Simulation summary

According to r²SCAN, MgScSe2 in R-3m has a η_Q(Se) of 0.00.

At the r²SCAN level, Ti4AgN2 in Cmcm shows a bare plasma frequency ω_pl of 2.73 eV, a square root of the mean-square Fermi velocity of 2.91 ×10⁵ m/s, a product of electrical resistivity ρ and carrier mean free path λ of 20.3 ×10⁻¹⁶ Ω m², a minimum plasma frequency of 2.28 eV, a maximum plasma frequency of 3.33 eV and a resistivity–mean free path product along the best axis of 14.4 ×10⁻¹⁶ Ω m².

According to r²SCAN, Ag3Au3Al2 in P-62m (remark: metallic, and in good metals electrons carry most of the heat) has an electronic contribution to the thermal conductivity at 300 K (Wiedemann–Franz law) of 64 W m-1 K-1, a B/G ratio of 3.19, a longitudinal sound velocity of 3.86 km s⁻¹, a shear-wave speed c_s of 1.82 km s⁻¹, a mean sound velocity v_m of 2.04 km s⁻¹, a T_D of 237 K and a minimal lattice thermal conductivity (k_min) of 0.63 W m-1 K-1.

At the r2SCAN+rVV10 level, Cs3Ge2Br3Cl4 in Imm2 shows an energy above the ground-state hull of 18 meV per atom, an atomisation energy per atom of 3.24 eV/atom and a crystal density of 3.75 g/cc.

According to r2SCAN+rVV10, Ag2HgI3Br in Cm has a theoretical spin-orbit-corrected direct band-gap energy of 1.20 eV.

According to r²SCAN, Dy2PdGe6 in Cmce has a number of 5d electrons per dysprosium atom in filled states of 2.2, a normalized first moment of the occupied Dy 5d projected density of states about E_F of -2.84 eV, a number of 4d electrons per palladium atom in filled states of 9.2, a normalized first moment of the occupied Pd 4d projected density of states about E_F of -4.12 eV, a number of 4s electrons per germanium atom in filled states of 1.4 and a normalized first moment of the occupied Ge 4s projected density of states about E_F of -8.87 eV.

According to r²SCAN, Ta12MoO33 in C2 has a m_h* along b of 4.1 mₑ.

At the r²SCAN level, SrMg3Ge2 in C2/m shows a bulk modulus of 48 GPa.

At the r2SCAN+rVV10 level, C10H10K2O8S2 in P21/c shows an average Bader volume of K of 19.1 Å³, an average Bader volume of H of 4.5 Å³, an average Bader volume of C of 11.2 Å³, an average Bader volume of O of 17.7 Å³ and an average Bader volume of S of 5.1 Å³.

According to r2SCAN+rVV10, Rb2AgSb in Cmcm has an effective mass of electrons along the crystallographic c axis of 0.25 mₑ, an electron effective mass along a of 0.62 mₑ and an electron effective mass along b of 0.87 mₑ.

At the r2SCAN+rVV10 level, Pt2SbTe in R3m shows a Pt 5d contribution to N(E_F) in states per eV per Pt atom of 0.22, a Sb 5s contribution to N(E_F) in states per eV per Sb atom of 0.036, a Sb 5p contribution to N(E_F) in states per eV per Sb atom of 0.50, a Te 5s contribution to N(E_F) in states per eV per Te atom of 0.025 and a Te 5p contribution to N(E_F) in states per eV per Te atom of 0.45.

According to r2SCAN+rVV10, LiTlPu2Te4 in Cm has a VBM offset between the two spin channels of 0.01 eV and a CBM offset between the two spin channels of 0.00 eV.